Simulation summary

At the r²SCAN with HSE06 band edges level, an Y3Si5/InGaAs2(110) stack (remark: this method failed a lab check: a barrier's change between two contacts on one III–V crystal; this method failed a lab check: a barrier's change between two nitrides or other such compounds on Si or Ge) shows an electron barrier of 0.0647 eV and a hole barrier of 0.454 eV.
According to r²SCAN+rVV10, hexagonal Mg(0001) on a cubic PmPo(100) substrate has a work of separation of 0.682 J/m², a shortest distance across of 3.11 Å and a contact potential of 0.603 eV.
At the r²SCAN+rVV10 with HSE06 band edges level, VTe2/1L-PdS2 (remark: this method failed a lab check: a barrier's change between two contacts, against spectra) shows an electron barrier of 0.890 eV and a hole barrier of 1.35 eV.
At the r²SCAN+rVV10 level, cubic PbSe(110) on a cubic InP(110) substrate shows a work of separation of 0.980 J/m², a shortest distance across of 2.70 Å and an interface dipole of -0.565 eV.
At the r²SCAN+rVV10 level, I-42d AgGaTe2(101) on F-43m BP(110) shows a work of separation of 0.889 J/m², a shortest distance across of 2.16 Å and an interface dipole of -0.201 eV.
At the r²SCAN+rVV10 level, cubic HfPdSn(100) on a cubic SrZrO3(100) substrate shows a work of separation of 1.62 J/m², a shortest distance across of 2.11 Å and an interface dipole of 2.26 eV.
According to r²SCAN+rVV10, rhombohedral Sb(0001) on a hexagonal WC(10-11) substrate has a work of separation of 1.90 J/m², a shortest distance across of 2.28 Å and a contact potential of 0.0383 eV.
According to r²SCAN+rVV10, hexagonal Ti2AlC(0001) on a cubic Cu(111) substrate has a work of separation of 4.25 J/m², a shortest distance across of 2.45 Å and a contact potential of -0.119 eV.
At the r²SCAN+rVV10 level, monolayer CaI2 stacked on monolayer GeS shows a binding energy of 11.3 meV/Å², a spacing of 3.56 Å and an interface dipole of -0.138 eV.
According to r²SCAN+rVV10, hexagonal Ti2AlC(0001) on a cubic Ag(111) substrate has a work of separation of 3.29 J/m², a shortest distance across of 2.63 Å and a contact potential of 0.296 eV.
At the r²SCAN+rVV10 with HSE06 band edges level, R-3m B13C2(0001) on Amm2 BaTiO3(100) (remark: this method failed a lab check: a barrier's change between two metals on one substrate) shows an electron barrier of 0.115 eV and a hole barrier of 3.40 eV.
According to r²SCAN+rVV10 with HSE06 band edges, the BaO-terminated BaSnO3(001)–Cd(0001) interface has an electron barrier of -0.0906 eV.
According to r²SCAN+rVV10 with HSE06 band edges, cubic NaBr(100)/cubic CsPbBr3(100) has a valence offset (film less substrate) of -2.09 eV and a conduction offset (film less substrate) of 2.23 eV.
According to r²SCAN+rVV10, cubic MgO(100) on a rhombohedral BaSnF6(11-20) substrate has a work of separation of 0.339 J/m², a shortest distance across of 2.17 Å and an interface dipole of 0.131 eV.
At the r²SCAN+rVV10 with HSE06 band edges level, rhombohedral ZnPdF6(0001)/hexagonal WSe2(0001) shows a valence offset (film less substrate) of -3.40 eV and a conduction offset (film less substrate) of -0.918 eV.
According to r²SCAN+rVV10 with HSE06 band edges, the cubic Ag(100)/orthorhombic SiS2(010) interface (remark: this method failed a lab check: a barrier's change between two metals on one substrate) has an electron barrier of 0.647 eV and a hole barrier of 3.23 eV.